First-principles data

Within HSE06@PBE, LiNbO3-type LiTaO₃ is found to have a calculated smallest direct gap of 5.683 eV. In the lab, LiTaO3 (R3c) shows a smallest direct gap of 4.9 eV (298 K).

Within PET-MAD-S 1.6 (machine-learned potential), Hf₂Mo₃C₅ (R-3m) (remark: without LO-TO splitting) is found to have a highest zone-center phonon frequency of 638 cm-1.

Within r²SCAN, V₄AlTe₈ (F-43m) is found to have a calculated band gap of 0.00 eV.

Within LDA, NbS₂ (R3m) (under 8 GPa) is found to have a density of states within about 0.2 eV of the Fermi level of 0.789 states/eV per atom and a mean Fermi velocity of 2.846 10⁵ m/s.